Q: What does HSEsol give for the neutral V_Ni defect in NiZnGa (space group Pmmm, #47) (36-site supercell)?
A: The density of states within about 0.4 eV of the Fermi level is 0.285 states/eV per atom.

Task: estimate the r²SCAN+SOC result for a neutral Ge-on-Sn antisite in SnGe11 (space group R3) (48-atom cell).
Answer: density of states within about 0.4 eV of the Fermi level 0.039 states/eV per atom

Task: estimate the BEEF-vdW result for In substituting for Sb in Yb4Rh7Sb6 (space group Im-3m) (1 in 24).
Answer: density of states within about 0.4 eV of the Fermi level 0.418 states/eV per atom

Task: estimate the rVV10 result for the Y_La defect in SrLaIr (space group P3m1, #156) (1/9 substitution).
Answer: density of states within about 0.4 eV of the Fermi level 0.511 states/eV per atom

Q: What does r²SCAN+SOC give for the neutral V_P defect in Y4AsPSe2 (space group P2/m, #10) (32-site supercell)?
A: The density of states within about 0.4 eV of the Fermi level is 0.374 states/eV per atom.

Task: estimate the SCAN+rVV10 result for the neutral V_Ir defect in TaIrSi (space group Pnma, #62) (24-site supercell).
Answer: density of states within about 0.4 eV of the Fermi level 0.367 states/eV per atom

Task: estimate the HSE06 hybrid DFT result for Li substituting for Cu in L12 PdCu3 (space group Pm-3m) (16.7% Li).
Answer: density of states within about 0.4 eV of the Fermi level 0.223 states/eV per atom

Q: What does DFT-LDA give for the N_O defect (4-fold site) in CaCu2O3 (space group Pmmn, #59) (1/24 substitution)?
A: The density of states within about 0.4 eV of the Fermi level is 0.285 states/eV per atom.

Task: estimate the r²SCAN+SOC result for Ga substituting for Si in LaRhSi (space group P213) (1 in 8).
Answer: density of states within about 0.4 eV of the Fermi level 0.494 states/eV per atom

Task: estimate the HSE06 hybrid DFT result for Nb2VNi (space group Ama2).
Answer: density of states within about 0.4 eV of the Fermi level 0.846 states/eV per atom and energy of mixing from V3Ni and Nb3Ni in the Pm-3n structure 43.67 meV/atom

Q: What does AM05 give for RhCoZnSn (space group F-43m, #216)?
A: The density of states within about 0.4 eV of the Fermi level is 0.595 states/eV per atom, the spin polarisation near the Fermi level is 2.46 % and the largest spin moment on one atom is 0.119 μB.

Task: estimate the r²SCAN+rVV10 result for the Ru_Hf defect in 1T-hafnium ditelluride (1/9 substitution).
Answer: density of states within about 0.4 eV of the Fermi level 0.310 states/eV per atom

Task: estimate the r2SCAN meta-GGA result for Co2NiPtB4 (space group Cm, #8).
Answer: density of states within about 0.4 eV of the Fermi level 0.404 states/eV per atom, shear modulus (Hill average) 109.7 GPa, Young's modulus (Hill average) 292.9 GPa, Poisson's ratio (Hill average) 0.335, longitudinal speed of sound in a polycrystal 6.612 km/s and transverse speed of sound in a polycrystal 3.294 km/s

Task: estimate the HSE06 hybrid DFT result for Ti8C3P2N3 (space group P-3m1, #164).
Answer: density of states within about 0.4 eV of the Fermi level 0.234 states/eV per atom, shear modulus (Hill average) 173.1 GPa, Young's modulus (Hill average) 421.3 GPa, elastic constant C11 442.7 GPa, elastic constant C12 135.1 GPa and elastic constant C13 150.3 GPa

Task: estimate the HSE06 hybrid DFT result for the neutral In_Zn defect (5-fold site) in Ba2AgZn3In4 (space group P-4m2, #115) (30-site supercell).
Answer: density of states within about 0.4 eV of the Fermi level 0.443 states/eV per atom

Task: estimate the r2SCAN meta-GGA result for the Ta_Sc defect in MgScRhIn3 (space group Pmma, #51) (1/4 substitution).
Answer: density of states within about 0.4 eV of the Fermi level 0.403 states/eV per atom

Task: estimate the r2SCAN meta-GGA result for Pt2Ni6Ge3Si5 (space group Pm).
Answer: density of states within about 0.4 eV of the Fermi level 0.303 states/eV per atom

Task: estimate the DFT-LDA result for the Ge_Al defect in YIrAl4Si2 (space group P4/mmm, #123) (1/16 substitution).
Answer: density of states within about 0.4 eV of the Fermi level 0.312 states/eV per atom

Task: estimate the r²SCAN+SOC result for Hf substituting for Nb (8-fold site) in Nb5Si3 (space group P63/mcm) (10% Hf).
Answer: density of states within about 0.4 eV of the Fermi level 0.692 states/eV per atom

Q: What does DFT-LDA give for SrRh2O6 (space group P-31m, #162)?
A: The density of states within about 0.4 eV of the Fermi level is 0.893 states/eV per atom and the largest spin moment on one atom is 0.023 μB.

Q: What does r2SCAN meta-GGA give for the Fe_Pt defect (site 1 of 2) in CoPt3Ni4 (space group P4/mmm, #123) (16.7% Fe doping)?
A: The density of states within about 0.4 eV of the Fermi level is 0.981 states/eV per atom, the spin polarisation near the Fermi level is -60.66 %, the net spin moment of the cell is 14.37 μB and the largest spin moment on one atom is 3.253 μB.

Q: What does HSE06 hybrid DFT give for the La_Ca defect in CaGa4 (space group I4/mmm, #139) (1/9 substitution)?
A: The density of states within about 0.4 eV of the Fermi level is 0.201 states/eV per atom.

Task: estimate the TM result for Pd5CuSn2 (space group Pbam, #55).
Answer: density of states within about 0.4 eV of the Fermi level 0.367 states/eV per atom

Task: estimate the HSE03 result for the neutral V_Al defect (site 1 of 6) in WAl3 (space group C2/m, #12) (32-site supercell).
Answer: density of states within about 0.4 eV of the Fermi level 0.281 states/eV per atom

Q: What does r2SCAN meta-GGA give for Sc5Te4 (space group I4/m, #87)?
A: The density of states within about 0.4 eV of the Fermi level is 1.029 states/eV per atom.

Q: What does r²SCAN+D3(BJ) give for Zr2VSe6 (space group C2/m, #12)?
A: The density of states within about 0.4 eV of the Fermi level is 0.375 states/eV per atom, the spin polarisation near the Fermi level is 66.39 % and the largest spin moment on one atom is 1.429 μB.

Task: estimate the SOGGA result for Ba3ZrRu2O9 (space group P6_3/mmc, #194).
Answer: density of states within about 0.4 eV of the Fermi level 0.481 states/eV per atom

Q: What does r2SCAN meta-GGA give for a neutral Si vacancy (site 6 of 7) in Ti3WGeSi7 (space group P2) (36-atom cell)?
A: The density of states within about 0.4 eV of the Fermi level is 0.366 states/eV per atom.

Q: What does HSE06 hybrid DFT give for Hf2Ge (space group P-62m, #189)?
A: The density of states within about 0.4 eV of the Fermi level is 0.345 states/eV per atom.

Q: What does optB86b-vdW give for Ti3WAl2C2 (space group P3m1, #156)?
A: The density of states within about 0.4 eV of the Fermi level is 0.398 states/eV per atom.

Q: What does HSEsol give for the neutral V_Al defect (14-fold site) in YbCu4Al8 (space group Immm, #71) (26-site supercell)?
A: The density of states within about 0.4 eV of the Fermi level is 0.220 states/eV per atom.

Task: estimate the HISS result for the Cr_Mo defect in MoIr3 (space group P6_3/mmc, #194) (1/6 substitution).
Answer: density of states within about 0.4 eV of the Fermi level 0.455 states/eV per atom